The (100) face of CuSr₂O₂ClI (I4mm, #107) (7.9 Å film) was studied in HSE, where its work function φ equals 4.5 eV. The point defect V_Ti× in a sheet of Ti₂CF₂ (45-atom cell) was studied in HSE (remark: doubtful), where its work function φ equals 5.2 eV. A sheet of Fe2Ga2S5 (P63/mmc) (2 layers) was studied in rVV10 (remark: not the ground state), where its work function φ equals 4.6 eV. Within HLE17, a (100)-cut slab of GaAuMg₆ (about 7 Å thick ({110} on the underlying tetragonal axes)) is found to have a work function φ of 4.3 eV. Within GGA-PBEsol, the (10-10) surface of NiCu5 (P-3m1) (8.7 Å film) is found to have a work function φ of 4.7 eV. The (101) face of RhTa (P4/mmm, #123) (18.2 Å film) was studied in HSE, where its work function φ equals 4.5 eV. The (110) face of PdCoV₂ (P4/mmm, #123) (5.5 Å film) was studied in MS-PBEl, where its work function φ equals 4.3 eV. The (100) surface of Fe2Pt4Ni3 (C2/m) (7.8 Å film) was studied in GGA-PBEsol, where its work function φ equals 4.7 eV. The (110) surface of Y5Cu4Al (P4/mmm) (7.3 Å film) was studied in r²SCAN, where its work function φ equals 3.3 eV. Within GGA-PBEsol, the (101̄1) face of corundum-type vanadium sesquioxide (6.0 Å film) is found to have a work function φ of 3.9 eV. Experiment gives V2O3 (R-3c) a work function of 4.9 eV (photoemission spectroscopy). The (10-10) surface of CoPdSn2 (P-3m1) (13.6 Å film) was studied in BLYP, where its work function φ equals 3.9 eV. Within vdW-DF3-opt2, the (100) face of AlAu₆Pd₂ (C2/m, #12) (7.0 Å film) is found to have a work function φ of 5.3 eV. The (100) face of In₃CuSr (I4mm, #107) (9.0 Å film) was studied in HSE, where its work function φ equals 3.6 eV. A (110)-cut slab of AlWTaTi (about 12 Å thick) was studied in HSE, where its work function φ equals 4.9 eV. Within r2SCAN+SOC, the (110) face of RhYGe (Pnma, #62) (3.6 Å film) is found to have a work function φ of 3.2 eV. The (001) face of CoLaGe₂ (Cmcm, #63) (8.4 Å film) was studied in HSE, where its work function φ equals 4.0 eV.